DFT results

crystal	case	method	remark	IR intensity per cell summed over both in-plane directions [km/mol]
H-passivated Si(001)-2×1	band of the bend of GeH bonded to B, Ge and two Si (mixed with the Ge-B stretch of BH2 bonded to two Ge; 2 modes per cell) at the reacting site after the step BH3(g) + H* → BH2* + H2(g) (at a surface Ge atom next to Ge), 2.4 nm² cell	DFT-PBEsol	not checked against measurements; the product may have lower forms; rough, from few k-points	260